Relaxed structures from a DFT study of N on S's site next to Nb on Mo's site in MoS2 (P63/mmc); 2H polytype, at the measured lattice

They can include metastable forms, forms that only their symmetry keeps from distorting, and reference structures, such as a clean host or a free molecule. Many lattices were held, and may come from another functional. Learned potentials proposed many of the starting structures, and made any amorphous part.

A supercell with the defect (39 Mo, 1 N, 1 Nb and 79 S atoms), relaxed in r2SCAN:
120
Lattice="12.676 0 0 1.5845 -2.7444 -12.324 1.5845 13.7222 0" pbc="T T T"
S 6.295 -1.837 -10.792
S 9.485 -1.839 -10.812
S 12.668 -1.848 -10.814
S 4.717 0.872 -10.789
S 7.906 0.909 -10.811
S 11.094 0.914 -10.813
S 14.277 0.94 -10.812
S 3.172 3.693 -10.816
S 6.325 3.658 -10.812
S 9.5 3.657 -10.816
S 12.673 3.683 -10.814
S 4.754 6.433 -10.812
S 7.917 6.406 -10.812
S 11.081 6.406 -10.817
S 14.263 6.431 -10.814
S 9.498 9.142 -10.813
S 12.658 9.138 -10.816
S 3.194 9.212 -10.791
S 6.325 9.185 -10.791
N 3.195 -1.841 -10.203
Mo 7.908 -0.92 -9.258
Mo 11.075 -0.924 -9.266
Mo 6.32 1.823 -9.259
Mo 9.503 1.825 -9.265
Mo 3.171 1.867 -9.26
Mo 12.676 1.854 -9.265
Mo 4.752 4.599 -9.262
Mo 7.916 4.572 -9.263
Mo 11.082 4.582 -9.263
Mo 14.261 4.6 -9.264
Mo 6.34 7.329 -9.256
Mo 9.503 7.317 -9.259
Mo 12.665 7.32 -9.262
Mo 3.171 7.351 -9.259
Mo 11.079 10.053 -9.26
Mo 14.237 10.053 -9.261
Nb 1.657 -0.951 -9.242
Mo 4.694 -0.974 -9.212
Mo 4.78 10.149 -9.212
Mo 7.929 10.057 -9.247
S 4.74 0.914 -7.71
S 7.914 0.915 -7.713
S 11.094 0.914 -7.721
S 1.585 0.964 -7.702
S 3.17 3.696 -7.706
S 6.329 3.661 -7.712
S 9.501 3.655 -7.711
S 12.672 3.681 -7.715
S 4.75 6.426 -7.707
S 7.919 6.399 -7.708
S 11.083 6.402 -7.704
S 14.26 6.426 -7.71
S 6.347 9.145 -7.694
S 9.508 9.138 -7.696
S 12.658 9.138 -7.703
S 3.167 9.171 -7.708
S 7.928 11.889 -7.695
S 11.077 11.888 -7.714
S 14.223 11.876 -7.702
S 4.787 11.878 -7.506
S 1.587 -0.915 -4.626
S 4.762 -0.913 -4.62
S 7.926 -0.916 -4.626
S 11.097 -0.916 -4.628
S 3.175 1.829 -4.629
S 6.34 1.828 -4.628
S 9.512 1.827 -4.63
S 12.681 1.828 -4.632
S 1.59 4.573 -4.63
S 4.758 4.573 -4.629
S 7.927 4.573 -4.631
S 11.097 4.572 -4.632
S 3.173 7.321 -4.628
S 6.342 7.32 -4.629
S 9.511 7.318 -4.631
S 12.681 7.319 -4.63
S 4.757 10.06 -4.622
S 7.926 10.065 -4.626
S 11.096 10.064 -4.628
S 14.266 10.064 -4.627
Mo 1.589 0.916 -3.076
Mo 4.756 0.917 -3.068
Mo 7.926 0.915 -3.074
Mo 11.097 0.914 -3.074
Mo 3.172 3.658 -3.074
Mo 6.342 3.658 -3.075
Mo 9.512 3.658 -3.076
Mo 12.681 3.657 -3.075
Mo 1.589 6.402 -3.075
Mo 4.757 6.403 -3.075
Mo 7.926 6.402 -3.076
Mo 11.096 6.402 -3.077
Mo 3.172 9.148 -3.069
Mo 6.342 9.147 -3.071
Mo 9.511 9.147 -3.074
Mo 12.68 9.148 -3.073
Mo 4.757 11.894 -3.071
Mo 7.927 11.893 -3.068
Mo 11.096 11.893 -3.071
Mo 14.265 11.894 -3.07
S 3.168 1.829 -1.516
S 6.342 1.831 -1.518
S 9.513 1.829 -1.521
S 12.683 1.828 -1.519
S 1.587 4.572 -1.52
S 4.756 4.572 -1.521
S 7.927 4.572 -1.523
S 11.096 4.572 -1.522
S 3.173 7.316 -1.52
S 6.342 7.316 -1.521
S 9.511 7.315 -1.523
S 12.679 7.316 -1.522
S 1.587 10.064 -1.517
S 4.757 10.064 -1.516
S 7.927 10.061 -1.518
S 11.096 10.061 -1.52
S 3.173 12.813 -1.516
S 6.34 12.809 -1.514
S 9.513 12.809 -1.517
S 12.681 12.809 -1.517
